DFT (r2SCAN) gives CaLa₂Co₄Ga₂ (space group C2/m, #12) a mean atomic volume of 19.9 Å^3/atom. DFT (r2SCAN) gives RbLu(NH₂)₄ (space group C2/c, #15) a mean Bader charge on rubidium atoms of 0.84 e, a mean Bader charge on lutetium atoms of 2.18 e, a mean Bader charge on nitrogen atoms of -1.38 e and a mean Bader charge on hydrogen atoms of 0.31 e. DFT (r2SCAN) gives Ba₂AgIn₂ (space group C2/m, #12) an E_f of -0.45 eV atom⁻¹. r2SCAN+rVV10 shifted to the HSE06 gap gives CsNp2Cl6 (space group C2/m) a n (E ∥ b, λ = 589 nm) of 1.52, a refractive index (589 nm, 44° from c) of 1.67 and a n (λ = 589 nm, E at 42° to a) of 1.82. DFT (r2SCAN) predicts that ScZrPSe (space group R3m, #160) has an imaginary part of the interband dielectric function at 3 eV of 8.8 and an imaginary part of the interband dielectric function at 5 eV of 9.1. r2SCAN+U+rVV10 gives KNiRuCl₆ (space group P312, #149) a ⟨V_Bader⟩(K) of 21.8 Å³, a ⟨V_Bader⟩(Ni) of 10.1 Å³, a ⟨V_Bader⟩(Ru) of 13.4 Å³ and a ⟨V_Bader⟩(Cl) of 28.8 Å³. DFT (r2SCAN) gives Cr₂S₃ (chromium(III) sulfide) (space group R3̄c, #167) a B/G of 1.68, a vl of 7.01 km/s, a vt of 4.04 km/s, a Debye sound velocity vD of 4.49 km/s, a θ_Debye of 519 K and a minimum lattice thermal conductivity of 1.3 W/(m·K). DFT (r2SCAN) gives Nb2Ru3Ga (space group Cmmm) a density of electronic states at εF of 0.63 per eV per atom. DFT (r2SCAN) predicts that Cr₂RhIr (space group I4/mmm, #139) has a mean atomic volume of 13.6 Å^3/atom. r2SCAN+rVV10 predicts that As₂P (space group C2/m, #12) has a me* along b of 0.27 m0, an effective electron mass at 25° to the ab-plane normal of 0.34 m0 and an electron effective mass along an axis tilted 4 degrees from [101̄] of 0.49 m0. r2SCAN+rVV10 predicts that Eu4OCl6 (space group P63mc) has a Cl 3p orbital occupancy per atom of 5.4 and a normalized first moment of the occupied Cl 3p projected density of states about the VBM of -5.97 eV. DFT (r2SCAN) predicts that Y₂RuAuGa₄ (space group Amm2, #38) has a real part ε1 of the complex permittivity for 633 nm light of 4.2 and an imaginary part of the dielectric function at 633 nm of 22.